Calculated properties

Calculations on trigonal N2SiZn (space group P3m1, trigonal) with DFT (PBEsol) yield an elastic constant C13 of 90.85 GPa, an elastic constant C33 of 401.6 GPa and an elastic constant C44 of 73.02 GPa.

With r2SCAN meta-GGA, we obtain for tetragonal HfN2Ti (space group P4/mmm, tetragonal) an elastic constant C13 of 119.7 GPa, an elastic constant C33 of 634.5 GPa, an elastic constant C44 of 149.3 GPa, a Poisson's ratio (Voigt–Reuss–Hill average) of 0.237, a longitudinal wave speed cL in a polycrystal of 7.344 km s⁻¹ and a transverse elastic wave velocity in the polycrystal of 4.310 km s⁻¹.

With DFT (PBEsol), we obtain for CsMgBi (space group P4/nmm) an elastic constant C13 of 10.03 GPa, an elastic constant C33 of 23.14 GPa, an elastic constant C44 of 7.09 GPa, a Poisson's ratio (Voigt–Reuss–Hill average) of 0.236, a longitudinal wave speed cL in a polycrystal of 2.430 km s⁻¹ and a transverse elastic wave velocity in the polycrystal of 1.429 km s⁻¹.

With DFT (PBEsol), we obtain for TiWRu2 (space group P4/mmm) an elastic constant C13 of 227.7 GPa, an elastic constant C33 of 375.9 GPa, an elastic constant C44 of 120.8 GPa, a Poisson's ratio (Voigt–Reuss–Hill average) of 0.322, a longitudinal wave speed cL in a polycrystal of 5.855 km s⁻¹ and a transverse elastic wave velocity in the polycrystal of 3.002 km s⁻¹.

With DFT (PBEsol), we obtain for K2La2Si3O10 (space group I4/mmm) an elastic constant C13 of 74.92 GPa, an elastic constant C33 of 131.1 GPa, an elastic constant C44 of 51.71 GPa, a Poisson's ratio (Voigt–Reuss–Hill average) of 0.258, a longitudinal wave speed cL in a polycrystal of 6.489 km s⁻¹ and a transverse elastic wave velocity in the polycrystal of 3.708 km s⁻¹.

Calculations on tetragonal Al2CoRu (space group P4/mmm, tetragonal) with DFT (PBEsol) yield an elastic constant C13 of 144.0 GPa, an elastic constant C33 of 341.4 GPa, an elastic constant C44 of 134.6 GPa, a Poisson's ratio (Voigt–Reuss–Hill average) of 0.258, a longitudinal wave speed cL in a polycrystal of 7.071 km s⁻¹ and a transverse elastic wave velocity in the polycrystal of 4.038 km s⁻¹.

With DFT (PBEsol), we obtain for trigonal AgCl2Cu (space group P3m1, trigonal) an elastic constant C13 of 48.71 GPa, an elastic constant C33 of 87.50 GPa and an elastic constant C44 of 3.91 GPa.

With DFT (PBE), we obtain for Mg3SSeTe (space group P3m1) an elastic constant C13 of 27.68 GPa, an elastic constant C33 of 76.17 GPa, an elastic constant C44 of 12.97 GPa, a Poisson's ratio (Voigt–Reuss–Hill average) of 0.337, a longitudinal wave speed cL in a polycrystal of 4.541 km s⁻¹ and a transverse elastic wave velocity in the polycrystal of 2.252 km s⁻¹.

With DFT (PBEsol), we obtain for tetragonal InN4Sc2Y (space group P4mm, tetragonal) an elastic constant C13 of 116.9 GPa, an elastic constant C33 of 284.1 GPa, an elastic constant C44 of 126.3 GPa, a Poisson's ratio (Voigt–Reuss–Hill average) of 0.230, a longitudinal wave speed cL in a polycrystal of 7.649 km s⁻¹ and a transverse elastic wave velocity in the polycrystal of 4.529 km s⁻¹.

Calculations on tetragonal N2ScTi (space group P4/mmm, tetragonal) with r2SCAN meta-GGA yield an elastic constant C13 of 121.5 GPa, an elastic constant C33 of 511.4 GPa, an elastic constant C44 of 194.5 GPa, a Poisson's ratio (Voigt–Reuss–Hill average) of 0.197, a longitudinal wave speed cL in a polycrystal of 10.20 km s⁻¹ and a transverse elastic wave velocity in the polycrystal of 6.270 km s⁻¹.

With DFT (PBEsol), we obtain for HfNbC2 (space group P4/mmm) an elastic constant C13 of 119.0 GPa, an elastic constant C33 of 632.3 GPa and an elastic constant C44 of 181.1 GPa.

Calculations on hexagonal HfMoN2 (space group P-6m2, hexagonal) with vdW-DF-cx yield an elastic constant C13 of 215.1 GPa, an elastic constant C33 of 502.5 GPa, an elastic constant C44 of 115.7 GPa, a Poisson's ratio (Voigt–Reuss–Hill average) of 0.311, a longitudinal wave speed cL in a polycrystal of 6.432 km s⁻¹ and a transverse elastic wave velocity in the polycrystal of 3.370 km s⁻¹.